Computed values

At the HSEsol level, Ga₄AuAgCa₆ (I4/mmm, #139) shows a calculated energy gap of 0.0 eV.
According to r2SCAN, ZnCuSb (Cmcm, #63) (using the CuZnBi cell parameters) has a calculated energy gap of 0.0 eV.
According to WC, AgRh₅ (P4/mmm, #123) (under 4 GPa) has a calculated energy gap of 0.0 eV.
According to r2SCAN+rVV10, ordered TiS₁.₂₅Se₀.₇₅ (Pm, #6) has a calculated energy gap of 0.0 eV.
According to HSE06, Al₅Mo₃ (Cmmm, #65) (using the Ta₃Al₅ cell parameters) has a calculated energy gap of 0.0 eV.
According to DD-r2SCANH, RuZrLiSb (F4̄3m, #216) has a calculated energy gap of 1.8 eV.
According to HSE06, BaAu2O4 (I41/a) (+1.2% uniaxial strain along [001]) has a calculated energy gap of 3.0 eV.
According to HISS, cubic perovskite FeBaO₃ (-1.2% (111) biaxial strain) has a calculated energy gap of 0.0 eV.